Computed values

Task: estimate the HISS result for a (110)-oriented surface of tetragonal NbRh₄Al₅ (P4/mmm) (4.2 Å film) (remark: doubtful: the k-mesh, or the interpolation on it, may be too coarse).
Answer: density of states within about 0.2 eV of the Fermi level 0.300 states/eV per atom

Task: estimate the v2-sregTM result for a (11-20)-oriented surface of hexagonal Hf₄GePN₂ (P-6m2) (6.6 Å film).
Answer: density of states within about 0.2 eV of the Fermi level 0.547 states/eV per atom

Task: estimate the HSE12s result for a (100)-oriented surface of monoclinic Ta₃NbV (C2/m) (19.8 Å film).
Answer: density of states within about 0.2 eV of the Fermi level 1.146 states/eV per atom

Task: estimate the HISS result for the (100) surface of YNiZn3 (P21/m) (12.1 Å film).
Answer: density of states within about 0.2 eV of the Fermi level 0.447 states/eV per atom

Q: What does GGA-PBEsol give for cubic Y₆In₂N (Fm-3m)?
A: The density of states within about 0.2 eV of the Fermi level is 0.692 states/eV per atom, the shear modulus (Hill average) is 44.49 GPa, the Young's modulus (Hill average) is 109.0 GPa, the elastic constant C11 is 115.5 GPa, the elastic constant C12 is 41.17 GPa and the elastic constant C44 is 50.18 GPa.

Q: What does r²SCAN give for the (100) surface of USiS (P4/nmm) (3.7 Å film)?
A: The density of states within about 0.2 eV of the Fermi level is 0.600 states/eV per atom, the spin polarisation near the Fermi level is 70.67 % and the largest spin moment on one atom is 2.461 μB.

Task: estimate the BEEF-vdW result for a slab model of the (100) surface of VRh₈ (about 8 Å thick ({110} on the underlying cubic axes), with Ir for the outermost Rh).
Answer: density of states within about 0.2 eV of the Fermi level 1.215 states/eV per atom

Task: estimate the HISS result for trigonal Ir₂BiO₆ (P-31m) (remark: not the ground state).
Answer: density of states within about 0.2 eV of the Fermi level 0.117 states/eV per atom, spin polarisation near the Fermi level -76.31 % and largest spin moment on one atom 0.747 μB

Q: What does GGA-PBEsol give for a (010)-oriented surface of orthorhombic Ti₃Ir (Immm) (6.6 Å film)?
A: The density of states within about 0.2 eV of the Fermi level is 1.472 states/eV per atom.

Q: What does TASK give for the (111) surface of BaBi3 (Pm-3m) (8.8 Å film) (remark: doubtful)?
A: The density of states within about 0.2 eV of the Fermi level is 0.566 states/eV per atom.

Task: estimate the r²SCAN result for a (110)-oriented surface of tetragonal V₂NiCu (P4/mmm) (3.5 Å film).
Answer: density of states within about 0.2 eV of the Fermi level 1.559 states/eV per atom

Q: What does HSE06+D3(BJ) give for 1T-NbTe₂?
A: The density of states within about 0.2 eV of the Fermi level is 0.523 states/eV per atom and the mean Fermi velocity is 5.481 10⁵ m/s.

Task: estimate the r²SCAN result for a (010)-oriented surface of monoclinic Co₇Ga₃ (C2/m) (8.1 Å film).
Answer: density of states within about 0.2 eV of the Fermi level 0.485 states/eV per atom, spin polarisation near the Fermi level -30.90 % and largest spin moment on one atom 2.170 μB

Q: What does r²SCAN give for a (110)-oriented surface of tetragonal Zr₄WZn₃ (P4/mmm) (11.8 Å film)?
A: The density of states within about 0.2 eV of the Fermi level is 0.809 states/eV per atom.

Q: What does HSE give for a (100)-oriented surface of monoclinic Pt₂Pd₂Sn (C2/m) (9.4 Å film)?
A: The density of states within about 0.2 eV of the Fermi level is 0.465 states/eV per atom.

Task: estimate the optB88-vdW result for tetragonal V₅Ir₄Pt (P4/mmm).
Answer: density of states within about 0.2 eV of the Fermi level 1.066 states/eV per atom

Task: estimate the rMS-RPBEl result for a (100) film of NbPd8 (about 8 Å thick ({110} on the underlying cubic axes)).
Answer: density of states within about 0.2 eV of the Fermi level 1.089 states/eV per atom

Task: estimate the HSE result for tetragonal DyNi₂Ge₂ (I4/mmm).
Answer: density of states within about 0.2 eV of the Fermi level 0.438 states/eV per atom, spin polarisation near the Fermi level -8.06 % and largest spin moment on one atom 5.066 μB

Task: estimate the AM05 result for CaAuSb (P63mc).
Answer: density of states within about 0.2 eV of the Fermi level 0.056 states/eV per atom

Q: What does GGA-PBEsol give for a slab model of the (100) surface of LaPdGaAl₂ (about 9 Å thick ({100} on the underlying tetragonal axes), with Si for the outermost Al)?
A: The density of states within about 0.2 eV of the Fermi level is 0.527 states/eV per atom.

Task: estimate the r²SCAN+rVV10 result for a (110)-oriented surface of tetragonal NbPd (P4/mmm) (5.9 Å film).
Answer: density of states within about 0.2 eV of the Fermi level 0.843 states/eV per atom

Task: estimate the r²SCAN+SOC result for a (10-10)-oriented surface of hexagonal BaPt₂In (P6₃/mmc) (12.0 Å film).
Answer: density of states within about 0.2 eV of the Fermi level 0.520 states/eV per atom

Q: What does HSE give for a (101)-oriented surface of tetragonal TiAu₄ (I4/m) (6.7 Å film)?
A: The density of states within about 0.2 eV of the Fermi level is 0.501 states/eV per atom.

Task: estimate the vdW-DF2 result for the (100) surface of MnFe7 (I4/mmm) (3.9 Å film).
Answer: density of states within about 0.2 eV of the Fermi level 1.490 states/eV per atom, spin polarisation near the Fermi level -23.19 % and largest spin moment on one atom 2.688 μB

Q: What does r²SCAN give for a (110)-oriented surface of cubic ZrAuZn₂ (Fm-3m) (9.0 Å film) (remark: doubtful)?
A: The density of states within about 0.2 eV of the Fermi level is 0.456 states/eV per atom.

Q: What does TM give for cubic TiMnFeCo (F-43m) (remark: doubtful)?
A: The density of states within about 0.2 eV of the Fermi level is 0.590 states/eV per atom, the mean Fermi velocity is 1.916 10⁵ m/s, the spin polarisation near the Fermi level is 59.12 % and the largest spin moment on one atom is 2.757 μB.

Q: What does PBEsol+D3(BJ) give for the (100) surface of CrB-type YGe (Cmcm) (6.4 Å film)?
A: The density of states within about 0.2 eV of the Fermi level is 1.057 states/eV per atom.

Q: What does HSE give for tetragonal Nb₅Mo₄Ru (P4/mmm)?
A: The density of states within about 0.2 eV of the Fermi level is 0.445 states/eV per atom.

Q: What does GGA-PBEsol give for a (11-20)-oriented surface of rhombohedral Ag₅Al₃ (R3m) (4.4 Å film)?
A: The density of states within about 0.2 eV of the Fermi level is 0.474 states/eV per atom.

Task: estimate the GGA-PBEsol result for a (001)-oriented surface of tetragonal BaPd₄Ge₄ (I4/m) (7.2 Å film).
Answer: density of states within about 0.2 eV of the Fermi level 0.522 states/eV per atom

Q: What does r²SCAN+SOC give for a (10-10)-oriented surface of trigonal Zr₃C₂N (P-3m1) (5.7 Å film)?
A: The density of states within about 0.2 eV of the Fermi level is 0.591 states/eV per atom.

Q: What does HSE give for a (100)-oriented surface of tetragonal ZrCuGeAs (P4/nmm) (7.4 Å film)?
A: The density of states within about 0.2 eV of the Fermi level is 0.387 states/eV per atom.